DFT results

C-type yttrium oxide, point defect Ni_Y, charge 0, spin 1/2, on the Y site with 6 O at a mean 2.28 Å, about Ci symmetry, nucleus: Y with 6 O at 2.24 to 2.34 Å, 3.4 Å from the atom with the most spin, mean of 2 alike
functional: PBEsol on HSE06 geometries
remark: hardly checked against measurements for such a metal; the isotropic part lacks core polarization
isotropic HFCC of ⁸⁹Y: -0.23 MHz
anisotropic ⁸⁹Y hyperfine parameter b (A∥ = a + 2b): 0.08 MHz